* CaCs<sub>2</sub>F<sub>2</sub>H<sub>2</sub> (I4/mmm, no. 139), 1 GPa: BEEF-vdW mean atomic volume 23.2 A^3/atom
* CsRbSe (F-43m, no. 216): PBEsol+D3(BJ) (remark: doubtful) hole conductivity effective mass (directional harmonic mean) 2.219 m0